DFT results

According to rev-vdW-DF2, the band of the bend of OH bonded to two Hf (the highest in wavenumber of 7 such; one mode per cell) at the reacting site before the step O-H* + O-Hf(OH)3* → (O)2Hf(OH)2* + H2O (earlier: HfCl4 binds at O-H and loses Cl as HCl, then H2O replaces the grafted group's Cl with OH, releasing HCl (three times)) on hydroxylated ($\bar{1}$11) face of monoclinic-phase HfO$_{2}$ with singly coordinated OH at 2.3 nm⁻² and bridging OH at 2.3 nm⁻² (1.3 nm² cell) (remark: such values missed their lab check in r2SCAN+rVV10) has a harmonic vibrational wavenumber ν̃ of 1086 cm-1.
At the GGA-PBEsol level, the band of the rock of CH3 bonded to N (the highest in wavenumber of 3 such; 2 modes per cell) at the reacting site after the step N-H* + HfCp(NMe2)3 → N-Hf(C5H5)(NMe2)2* + HNMe2 on β-Si$_{3}$N$_{4}$(0001) (NH$_{2}$: 6.0 nm⁻², NH: 6.0 nm⁻²) (1.5 nm² cell) (remark: such values missed their lab check in r2SCAN+rVV10; the product may have lower forms) shows an intensity-weighted band center in the harmonic approximation of 1219 cm-1.
At the rev-vdW-DF2 level, the band of the bend of OH bonded to Ga and Ti (the lower in wavenumber of 2 such; one mode per cell) at the reacting site after the step O-H* + TiCl4 → O-TiCl3* + HCl on amorphous InGaZnO$_{4}$ with a surface OH density of 6.9 nm⁻² (1.2 nm² cell) (remark: such values missed their lab check in r2SCAN+rVV10; one small patch, and a learned potential made the glass; the product may have lower forms) shows a harmonic vibrational wavenumber ν̃ of 562 cm-1.
According to HSE06 at r2SCAN's lattice, N on O's site next to N on O's site in MgO (space group Fm-3m) (charge +2, D2h symmetry, local vibrational mode: the highest of 2, mainly a stretch of N-N) (remark: its lab check passed, but had no case like this) has an ω$_{harm}$ of 1412 cm-1.
According to r2SCAN+rVV10, the band of the bend of OH bonded to Si (one mode per cell) at the reacting site after the step O-SiMe3* + GaMe3 → O-GaMe2* + SiMe4 (earlier: SiMe3(NMe2) binds at O-H and loses NMe2 as HNMe2) on α-cristobalite SiO2(101) with 4.9 single silanols per nm² (1.6 nm² cell) (remark: such values missed their lab check in r2SCAN+rVV10; the product may have lower forms) has a harmonic vibrational wavenumber ν̃ of 1007 cm-1 and a ν̃_harm with H replaced by ²H of 773 cm-1.
At the r²SCAN level, a substitutional iron impurity at the gallium site paired with beryllium at an interstitial site (Fe$_{\mathrm{Ga}}$–Be$_{\mathrm{i}}$) in wurtzite GaN (space group P6$_{3}$mc) (charge +1, Cs symmetry, local vibrational mode: the highest of 7) shows an ω$_{harm}$ of 916 cm-1.
According to r2SCAN+rVV10, the band of the rock of CH2 bonded to C and Zn (mixed with the rock of CH3 bonded to C; one mode per cell) at the reacting site before the step ZnEt* → Zn* + Et* (earlier: ZnEt2 dissociates at its bond to Et) on clean (111) surface of iridium (1.0 nm² cell) (remark: such values missed their lab check in r2SCAN+rVV10; noisy force constants) has a harmonic vibrational wavenumber ν̃ of 612 cm-1 and a ν̃_harm with H replaced by ²H of 463 cm-1.
At the r2SCAN+rVV10 level, the band of the rock of CH3 bonded to Si (mixed with the antisymmetric Si-C stretch of CH3 bonded to Si; the 3rd highest in wavenumber of 4 such; one mode per cell) at the reacting site after the step SiMe3Cl → SiMe3* + Cl* on bare α-Al2O3(0001) (1.4 nm² cell) (remark: such values missed their lab check in r2SCAN+rVV10; other bonds also changed, which the equation doesn't show; the product may have lower forms) shows a harmonic vibrational wavenumber ν̃ of 753 cm-1.